{"compound": "Ti9O2N4", "space_group": "P-3c1", "system": "neutral N vacancy, N-rich", "method": "DFT-r2SCAN", "defect formation energy [eV]": 3.8}
{"compound": "chalcopyrite CuBS2", "system": "(1 1 0)-oriented surface", "method": "DFT-r2SCAN", "surface energy [J/m²]": 0.4}
{"compound": "ordered BaHf0.25Ti0.75O3", "space_group": "I4mm, no. 107", "method": "DFT-r2SCAN", "density [g/cm³]": 6.64, "energy above competing phases [meV/atom]": 8, "cohesive energy [eV/atom]": 6.59}
{"compound": "Nb4Re", "space_group": "R-3m, no. 166", "system": "(12-35)-oriented surface", "method": "DFT-r2SCAN", "surface energy [J/m²]": 2.9}
{"compound": "Rb2Pd3Se4", "space_group": "Fddd, no. 70", "method": "DFT-r2SCAN", "net moment [μB per atom]": 0.0}
{"compound": "Cr2VO8", "space_group": "C2/m, no. 12", "method": "r2SCAN+rVV10", "density [g/cm³]": 3.37, "energy above competing phases [meV/atom]": 64, "cohesive energy [eV/atom]": 5.17, "states at Fermi level [per eV per atom]": 0.12}
{"compound": "ordered Hf0.5Ti0.5O2", "space_group": "P-1, no. 2", "method": "DFT-r2SCAN", "density [g/cm³]": 7.40, "energy above competing phases [meV/atom]": 16, "cohesive energy [eV/atom]": 7.28, "measured": "Hf0.5Ti0.5O2 (Pbcn): density = 7.21 g/cm³"}
{"compound": "ThTaGe2", "space_group": "Pnma, no. 62", "system": "(1 1 2)-oriented surface", "method": "r2SCAN+rVV10", "surface energy [J/m²]": 1.5}
{"compound": "Ga15Sn8NbO32", "space_group": "P1, no. 1", "system": "(0 1 0)-oriented surface", "method": "DFT-r2SCAN", "surface energy [J/m²]": 0.6}
{"compound": "forsterite (Mg2SiO4)", "method": "DFT-HSE06", "energy of formation [eV per atom]": -2.9, "measured": "formation enthalpy = -2174.4 kJ/mol (forsterite, 298 K, assessed for consistency with phase equilibria)"}
{"compound": "MgZr2", "space_group": "R-3m, no. 166", "system": "(10-14)-oriented surface", "method": "r2SCAN+rVV10", "work function [eV]": 3.9}
{"compound": "cubic perovskite SrCrO3", "method": "DFT-r2SCAN", "net moment [μB per atom]": 0.0}
{"compound": "Tl2Ba3O6", "space_group": "I4/mmm, no. 139", "method": "DFT-HSE06", "calculated least direct gap [eV]": 1.44}
{"compound": "ThFe2Co3", "space_group": "Cmmm, no. 65", "method": "DFT-r2SCAN", "net moment [μB per atom]": 1.5}
{"compound": "CeHf7O16", "space_group": "P1, no. 1", "method": "DFT-r2SCAN", "volume [Å³ per atom]": 11}
{"compound": "Ba24NiV7O40", "space_group": "I-4m2, no. 119", "method": "r2SCAN+U", "volume [Å³ per atom]": 17}
{"compound": "AgCuAl2O4", "space_group": "P-6m2, no. 187", "method": "DFT-r2SCAN", "energy of formation [eV per atom]": -2.2}
{"compound": "La5RhBi2", "space_group": "Pnma, no. 62", "system": "(0 1 1)-oriented surface", "method": "r2SCAN+rVV10", "surface energy [J/m²]": 0.8}
{"compound": "Ba2Sb2O7", "space_group": "Cmcm, no. 63", "method": "DFT-r2SCAN", "density [g/cm³]": 6.31, "energy above competing phases [meV/atom]": 115, "cohesive energy [eV/atom]": 4.79, "states at Fermi level [per eV per atom]": 0.15}
{"compound": "CsCuZrSe3", "space_group": "Cmcm", "system": "(010) surface", "method": "DFT-r2SCAN", "surface energy [J/m²]": 0.3}
{"compound": "V2InN", "space_group": "P63/mmc, no. 194", "system": "(0001)-oriented surface", "method": "DFT-PBEsol", "surface energy [J/m²]": 1.7}
{"compound": "HfSn2O6", "space_group": "Pnnm", "system": "neutral O vacancy", "method": "DFT-PBEsol", "change of the net moment by a vacancy [μB]": 0.00}
{"compound": "Li2SiS3", "space_group": "Cmc21, no. 36", "method": "DFT-HSE06", "net moment [μB per atom]": 0.0}
{"compound": "Ni2GaGe3", "space_group": "C2221, no. 20", "method": "DFT-r2SCAN", "energy of formation [eV per atom]": -0.2}
{"compound": "GaTiTaO6", "space_group": "P42nm, no. 102", "system": "(1 1 0)-oriented surface", "method": "DFT-r2SCAN", "semilocal electron affinity [eV]": 5.33, "semilocal ionisation energy [eV]": 7.71}
{"compound": "Al7Ta16AsO48", "space_group": "Fmmm, no. 69", "method": "DFT-r2SCAN", "density [g/cm³]": 8.36, "energy above competing phases [meV/atom]": 122, "cohesive energy [eV/atom]": 7.02}
{"compound": "BaLaAlO4", "space_group": "P212121, no. 19", "method": "DFT-r2SCAN", "net moment [μB per atom]": 0.0}
{"compound": "GeSi2Se6", "space_group": "C2/c, no. 15", "method": "DD-RSH-CAM with spin-orbit coupling", "calculated band gap [eV]": 2.4}
{"compound": "La3Pd2Cu3", "space_group": "Cmcm", "method": "DFT-r2SCAN", "volume [Å³ per atom]": 23}
{"compound": "NbNiP", "space_group": "Pnma, no. 62", "system": "(1 0 1)-oriented surface, non-spin-polarized", "method": "DFT-r2SCAN", "work function [eV]": 4.8}
{"compound": "NiAs-type ScTe", "space_group": "P63/mmc", "method": "DFT-PBEsol", "density [g/cm³]": 5.84, "energy above competing phases [meV/atom]": -22, "states at Fermi level [per eV per atom]": 0.79, "measured": "density = 5.65 g/cm³ (hexagonal, 298 K)"}
{"compound": "CuZn2InS4", "space_group": "Pmn21, no. 31", "method": "DFT-r2SCAN", "energy of the cheapest swap of two unlike atoms [eV]": 0.25}